According to r2SCAN+rVV10, PuHCl5 (C2/c) has an energy above the convex hull of 81 meV atom⁻¹, an energy of cohesion of 3.44 eV per atom, a crystallographic density D_x of 3.92 g/cm^3 and a spin-orbit-corrected formation energy per atom of -1.653 eV per atom.